r2SCAN+rVV10 run on adsorbate-free Ir(111), Cl atom (in Cl3Ge; bonded to Ge) of reacted GeCl4 (split into Cl3Ge (on Ir) and Cl (on Ir)), adsorbate coverage of 0.98 per nm² (remark: other products may be lower) finished: length of the Cl–Ge bond = 2.14 Å, vertical offset Δz from the highest non-H atom of the pre-adsorption surface = 4.2 Å
r2SCAN+rVV10 run on hydroxyl-terminated α-Al2O3(0001) at a bridging OH coverage of 15.3 nm⁻², Cl atom (bonded to Ge; accepting 2 H bonds from O; one of 2 alike) of intact adsorbed GeCl2, adsorbate coverage of 0.73 per nm² finished: length of the Cl–Ge bond = 2.32 Å, shortest accepted hydrogen-bond distance r(H···A) with O as donor = 2.23 Å, vertical offset Δz from the highest non-H atom of the pre-adsorption surface = 2.8 Å